formula & space group & system & functional & remark & result \\
\hline
amorphous InGaZnO₄ quenched at 270 K/ps & - & O atom (bonded to 1 In, 2 Ga and 1 Zn; to 1 In and 2 Ga without the defect; 3.62 Å from the defect) at interstitial H (charge +1; as a hydroxyl; nearest metals Zn at 2.6 Å, Ga at 2.7 Å, In at 2.7 Å, Zn at 2.7 Å and Zn at 2.8 Å) & DFT (r2SCAN) & not checked against measurements; a learned potential made the glass; without the cell's charged background, about 0.2 eV higher per unit of positive charge; with the core hole its sign may differ & initial-state chemical shift of the O 1s binding energy from its mean in the defect-free film 0.28 eV; O 1s BE shift (initial state only, same atom, defective minus pristine) 0.18 eV \\
amorphous SiO2 with 4.1 OH per nm² & - & reaction [C5H13O2Si]* + Ru(dmbd)(CO)3 → [C5H13O2Si]Ru(dmbd)(CO)2* + CO (Ru(dmbd)(CO)3 = tricarbonyl(2,3-dimethylbutadiene)ruthenium) at a full inhibitor layer of trimethoxy(propyl)silane (bound by Si(nPr)(OMe)3 + H* → SiC5H13O2* + CH4O; 2.8 per nm²), less one molecule per cell,, 1.45 nm² cell & optB88-vdW//r2SCAN+rVV10 & not checked against measurements; one patch of a glass that a learned potential made; the slab has a lower form & E(adsorbed products) − E(separated reactants) 0.66 eV; energy of the separated products relative to the separated reactants 0.86 eV \\
H/Si(100)-(2×1) at one H per dimer atom & - & reaction [C4H10O3P]* + Ru(tmm)(CO)3 → [C4H10O3P]Ru(tmm)(CO)2* + CO (Ru(tmm)(CO)3 = tricarbonyl(trimethylenemethane)ruthenium) at a full inhibitor layer of butylphosphonic acid (bound by BuPO3H2 + H* → PC4H10O3* + H2; 5.1 per nm²), less one molecule per cell,, 1.18 nm² cell, gas at 10 Pa & transition-state theory on HSE06-D3(BJ)//r2SCAN+rVV10 & not checked against measurements; from a constrained structure, not a true saddle; with estimated vibrations & log10 of the net rate per site in s⁻¹ at 150 °C, ignoring competing reactions -22.2; log10 of the net rate per site in s⁻¹ at 250 °C, ignoring competing reactions -17.8; log10 of the net rate per site in s⁻¹ at 350 °C, ignoring competing reactions -14.8 \\
bond scission of adsorbed CHC that gives C2* and H* on ruthenium (0001) & - & - & r2SCAN+rVV10//rev-vdW-DF2 & not checked against measurements & ΔEr (each adsorbed species calculated separately) 0.42 eV \\
monoclinic HfO₂ & P2₁/c & H-F pair (Hᵢ–F_{O}), on the O site with 3 Hf neighbours at a mean 2.08 Å, net spin 0 μB at charge 0 and 1 μB at charge -1 & DFT (r2SCAN) & one charge is never the lowest (negative U); one charge would lose its carrier to a band; from an extrapolated curve; such values missed their lab check & E_rel (q = -1, from the q = 0 geometry) 0.67 eV; Huang–Rhys factor S for relaxation in charge state -1 from the geometry of charge state 0 20 \\